(11-20)-oriented NbTaC2 surface in P-6m2, thickness t = 6.1 Å | PBE | density of states within about 0.2 eV of the Fermi level 0.410 states/eV per atom
(110)-oriented Al2NiRh surface in P4/mmm, thickness t = 8.4 Å | revPBE | density of states within about 0.2 eV of the Fermi level 0.475 states/eV per atom
(110)-oriented SnAuLu surface in F-43m, thickness t = 9.3 Å | PBE | density of states within about 0.2 eV of the Fermi level 0.389 states/eV per atom
hafnium(IV) telluride (HfTe2) in P-3m1, two-dimensional (2D) nanosheet, 2-layer stack | LDA | density of states within about 0.2 eV of the Fermi level 0.281 states/eV per atom
(11-20)-oriented CSi7 surface in R3m, thickness t = 7.3 Å | PBEsol | density of states within about 0.2 eV of the Fermi level 0.242 states/eV per atom
ZrTiNTe2 in R3m, two-dimensional (2D) nanosheet, thickness 1 layer | PBE+D3(BJ) | density of states within about 0.2 eV of the Fermi level 0.401 states/eV per atom
(001)-oriented PdCoSi2 surface in P21, thickness t = 13.8 Å | r²SCAN | density of states within about 0.2 eV of the Fermi level 0.427 states/eV per atom
NiFeB2 in Pmn21 | PBEsol (remark: doubtful) | density of states within about 0.2 eV of the Fermi level 0.285 states/eV per atom
(100)-oriented WNbSi4 surface in C2/m, thickness t = 16.1 Å | rSCAN | density of states within about 0.2 eV of the Fermi level 0.412 states/eV per atom
1T-nickel ditelluride | PBEsol | density of states within about 0.2 eV of the Fermi level 0.528 states/eV per atom | mean Fermi velocity 6.185 10⁵ m/s
B3N2P in Cm | PBE | density of states within about 0.2 eV of the Fermi level 0.206 states/eV per atom
(010)-oriented NbTaN2 surface in Pmm2, thickness t = 10.3 Å | PBEsol | density of states within about 0.2 eV of the Fermi level 0.410 states/eV per atom
Hg2Na, (10-10)-oriented slab, film thickness ~14 Å | PBEsol | density of states within about 0.2 eV of the Fermi level 0.406 states/eV per atom
Pt, (111) film, about 14 Å thick, with Au for the outermost Pt | PBEsol | density of states within about 0.2 eV of the Fermi level 1.231 states/eV per atom
(10-10)-oriented In3Ag2 surface in P-3m1, thickness t = 12.2 Å | PBEsol | density of states within about 0.2 eV of the Fermi level 0.473 states/eV per atom
hcp metallic silver in P63/mmc | r²SCAN | density of states within about 0.2 eV of the Fermi level 0.279 states/eV per atom | mean Fermi velocity 13.80 10⁵ m/s
TiSi in Cmmm, (010) surface, 6.3 Å film | AM05 | density of states within about 0.2 eV of the Fermi level 0.752 states/eV per atom
nickel monoaluminide (NiAl) in C2/m, (100) facet, thickness t = 21.4 Å | r²SCAN | density of states within about 0.2 eV of the Fermi level 0.538 states/eV per atom
(010)-oriented NbTa2C3 surface in Immm, thickness t = 4.4 Å | PBEsol (remark: doubtful) | density of states within about 0.2 eV of the Fermi level 0.354 states/eV per atom
Nb3Ta2N5 in Amm2 | WC | density of states within about 0.2 eV of the Fermi level 0.076 states/eV per atom
(10-10)-oriented FeMnTe2 surface in P-3m1, thickness t = 7.0 Å | PBEsol (remark: doubtful) | density of states within about 0.2 eV of the Fermi level 0.820 states/eV per atom | spin polarisation near the Fermi level -23.08 %
YB12 in Fm-3m, (001) surface, 3.7 Å film | PBE | density of states within about 0.2 eV of the Fermi level 0.367 states/eV per atom
(11-20)-oriented ReVB4 surface in P-6m2, thickness t = 4.3 Å | PBEsol | density of states within about 0.2 eV of the Fermi level 0.645 states/eV per atom
(0001)-oriented C40 niobium disilicide surface in P6222, thickness t = 6.6 Å | r²SCAN | density of states within about 0.2 eV of the Fermi level 0.849 states/eV per atom
hafnium(III) nitride (HfN) in P63/mmc, (10-10) facet, thickness t = 10.9 Å | vdW-DF2 | density of states within about 0.2 eV of the Fermi level 0.373 states/eV per atom
Al2Cd in I4/mmm, (100) surface, 10.6 Å film | PBEsol | density of states within about 0.2 eV of the Fermi level 0.387 states/eV per atom
(110)-oriented rocksalt indium(II) telluride surface, thickness t = 17.4 Å | PBEsol (remark: doubtful) | density of states within about 0.2 eV of the Fermi level 0.516 states/eV per atom
selenium monosulfide (SeS) in P4/mmm, (001) facet, thickness t = 8.2 Å | LDA | density of states within about 0.2 eV of the Fermi level 0.546 states/eV per atom
(100)-oriented MnMgGe surface in P4/nmm, thickness t = 7.8 Å | RPBE | density of states within about 0.2 eV of the Fermi level 0.746 states/eV per atom | spin polarisation near the Fermi level -16.06 % | largest spin moment on one atom 3.048 μB
iron tetraboride (FeB4) in Pnnm, (010) facet, thickness t = 5.3 Å | PBE (remark: doubtful) | density of states within about 0.2 eV of the Fermi level 0.502 states/eV per atom
WNbTe4 in Cm, two-dimensional (2D) nanosheet, 4-layer stack | rev-vdW-DF2 | density of states within about 0.2 eV of the Fermi level 0.513 states/eV per atom
3R-TaS2 in R3m | LDA (VWN) | density of states within about 0.2 eV of the Fermi level 0.744 states/eV per atom | mean Fermi velocity 2.783 10⁵ m/s